Simulation summary

Task: estimate the r2SCAN+rVV10 result for the reaction Si-O + HBr → Si-Br + H-O of one molecule with one Si-O bond in porous organosilicate glass (SiCOH) with two methyl groups to three Si (modelled as Si27C18O45H54) (at one 1.62 Å bond picked as typical, with the attacked Si bonded to 3 O and 1 C, and the leaving O to 2 Si at an angle of 141° to the bond) (remark: this method missed its lab check on reaction energies; the glass is a bond-switching model).
Answer: energy of the product minus that of the free molecule plus the empty glass 0.37 eV

Task: estimate the rev-vdW-DF2 result for the loss of N(CH₃)₂ from Ti(N(CH₃)₂)Cl₂* to form TiCl₂* + N(CH₃)₂* on γ-TiAl(110) (Al-terminated) (remark: this method puts whole depositions too far uphill).
Answer: ΔE_rxn (species adsorbed separately) 0.31 eV

Task: estimate the rev-vdW-DF2//r2SCAN+rVV10 result for the reaction MoO2Cl2 → MoO2Cl* + Cl* at a full inhibitor layer of diethyl sulfide (bound by Et2S → C2H5S* + C2H5*; 2.2 per nm²), less one molecule per cell, on clean TiN(100) surface (simulation cell cross-section 1.78 nm²) (remark: not checked against measurements).
Answer: reaction energy from the separated reactants to the adsorbed products -3.32 eV

Task: estimate the RPBE//rev-vdW-DF2 result for the reaction IrF2* + H* → IrF* + HF* on Ir(211) precovered with 3.7 N per nm² (cell cross-section 1.09 nm^2) (remark: this method puts whole depositions too far uphill; an adsorbed state may be short-lived).
Answer: ΔE_rxn (species adsorbed separately) -0.55 eV

Q: What does ωB97M-V//r2SCAN+rVV10 with a CCSD(T) cluster correction give for the reaction N-H* + SiHCl3 → N-SiHCl2* + HCl on a-Si₃N₄ surface bearing 4.3 NH₂ groups and 4.3 NH groups per nm² (simulation cell cross-section 1.16 nm²) (remark: not checked against measurements; its edge-sharing tetrahedra may be unusually reactive; one patch of a glass that a learned potential made; the adsorbed by-product has given its proton to another atom; the slab has a lower form)?
A: The reaction energy from the separated reactants to the adsorbed products is -0.92 eV and the product desorption energy is 0.69 eV.

Q: What does optB88-vdW//rev-vdW-DF2 give for CH₃OH(a) → CH₂OH(a) + H(a) on the Ru(0001) facet (remark: not checked against measurements)?
A: The ΔE_rxn (species adsorbed separately) is -0.10 eV.

Q: What does optB88-vdW//r2SCAN+rVV10 give for the reaction O-H* + Hf(NEtMe)4 → O-Hf(NEtMe)3* + HNEtMe (Hf(NEtMe)4 = tetrakis(ethylmethylamido)hafnium) at a full inhibitor layer of aniline (bound by aniline + OH* → C6H6N* + H2O; 4.2 per nm²), less one molecule per cell, on a-HfO₂ with a surface OH coverage of 6.7 per nm² (simulation cell cross-section 1.19 nm²) (remark: not checked against measurements; a surface atom is drawn up, over an unknown barrier; one patch of a glass that a learned potential made)?
A: The reaction energy from the separated reactants to the adsorbed products is -0.94 eV and the energy of the separated products relative to the separated reactants is 0.15 eV.

Q: What does r2SCAN+rVV10 give for the reaction O-H* + HfI4 → O-HfI3* + HI at a full inhibitor layer of acetic acid (bound by AcOH + OH* → C2H3O2* + H2O; 3.4 per nm²), less one molecule per cell, on a-SiO₂ with a surface OH coverage of 4.1 per nm² (simulation cell cross-section 1.45 nm²) (remark: not checked against measurements; one patch of a glass that a learned potential made; the slab has a lower form)?
A: The reaction energy from the separated reactants to the adsorbed products is -1.10 eV.